Task: estimate the r2SCAN ΔSCF on r2SCAN+rVV10 geometries result for a Ta atom (in C12H29N3Ta; bonded to 3 N, and to 2 O of the surface) of the adsorbed product of the step O-H* + Ta(NtBu)(NEt2)3 → O-Ta(NtBu)(NEt2)2* + HNEt2 on (0001)-oriented hexagonal La2O3 with a hydroxylated surface carrying 10.0 OH sites per nm² (coverage 0.83 per nm²) (remark: not checked against measurements; one of several forms of this termination; the surface is metastable, as it has a lower form; the product may have lower forms; less sure for a transition metal in a compound).
Answer: initial-state part of the Ta 4f7/2 shift (relative to Ta bonded to 4 N in gaseous Ta(NtBu)(NEt2)3) -0.30 eV